Within PET-OMat-S (machine-learned potential), TaMn4Al3 (P4/mmm) is found to have a volume of 13.2 Å³/atom.
C2GaInNb4 (P-6m2) (-2.4% biaxial strain in the (0001) plane) was studied in DFT (r2SCAN), where its strain component in the direction normal to (0001) equals 2.109 %.
CdMg2O4Zn (P3m1) (-1.2% biaxial strain in the (0001) plane) was studied in GW (G0W0@r²SCAN), where its calculated bandgap equals 2.28 eV.
Within MACE-MPA-0 (machine-learned potential), Ba2GeO6Sn (P4/mmm) is found to have a minimum optical phonon frequency ω_min at the Γ point (imaginary modes negative) of -144.1 cm⁻¹.
Within rev-vdW-DF2, AsTe2 (C2/m) (-3% uniaxial strain along [100], other dimensions held) is found to have an E(ε) − E(0) of 6.581 meV per atom and a stress along the uniaxial loading direction (positive for tension) of -2.282 GPa.
La4GeSi3 (Pmm2) (+1.5% biaxial strain in the (001) plane) was studied in HISS, where its calculated bandgap equals 0.00 eV.
Within MACE-MPA-0 (machine-learned potential), AsNiTa2 (P21/m) is found to have a minimum optical phonon frequency ω_min at the Γ point (imaginary modes negative) of 71.69 cm⁻¹.
orthorhombic MgSiN2 (Pna21) (at 4 GPa) was studied in hybrid DFT (HSE06), where its volume equals 10.3 Å³/atom.
SrPb2Te3 (P-3m1) was studied in WC, where its absorption edge at α = 10 μm⁻¹ equals 1.801 eV, its reflectance at 589 nm equals 52.00 %, its refractive index at 589 nm equals 5.787, its k at 589 nm equals 1.472, its refractive index at 193 nm equals 1.174 and its k at 193 nm equals 1.385.
Within LAK, CoNiZnZr (F222) is found to have a calculated bandgap of 0.00 eV.
Within LDA+U, B2FeInO6 (R-3) (spins parallel) is found to have a net magnetization of 0.50 Bohr magnetons per atom.
PdCoNi4 (Pmmm) was studied in MACE-MPA-0 (machine-learned potential), where its B0 equals 201 GPa.
Within hybrid DFT (HSE06), BaPb2S4Sr (P2/m) is found to have a volume of 28.4 Å³/atom.
FeHfO6Pb2 (Fm-3m) was studied in DFT (r2SCAN), where its enthalpy of formation equals -2.05 eV per atom.
Al2B2NP3 (P3m1) (+1% uniaxial strain along [11-20], other dimensions held) was studied in PET-OMat-S (machine-learned potential), where its E(ε) − E(0) equals 0.892 meV per atom and its stress along the uniaxial loading direction (positive for tension) equals 2.137 GPa.
Cr6Fe7 (R-3m) was studied in PET-OMat-S (machine-learned potential) (remark: without LO-TO splitting), where its highest optical phonon frequency at Γ equals 388 cm⁻¹.